Simulation summary

We ran LC-ωPBE-D3(BJ)/SMD//B3LYP-D4 on the aqueous reaction of H3PO4 with Hf(OH)3-NHHf(OH)3 (a model cluster for the oxidised surface of hafnium nitride) that breaks the Hf–N bond (3 added explicit waters, c(etchant) = 1 mol/L, via initial addition of the new group to the metal) (remark: this method missed its lab check; no saddle was found, so a constrained structure stands in for it; includes the metal's uptake of water; the metal may hold too few waters; forms with a further bridge, which can be much lower, were left out) and found that its Gibbs energy at 25 °C of the second transition state, where the hafnium–nitrogen bond breaks, referenced to infinitely separated reactants is -141.2 kJ/mol.